DFT results

[DFT-HSE06] CaBi2F8, (100) film, about 8 Å thick (on the ordered crystal's own axes): calculated Eg (direct) = 5.687 eV
[HISS] monoclinic F8 Mg1 O2 V2 [No. 12], sheet, 2-layer: calculated Eg (direct) = 6.427 eV